When Ir2PtNiSi4 (space group Pm) (biaxial ε_∥ = -1%, (100) plane) is calculated with AM05, the volume is 13.6 Å³ per atom.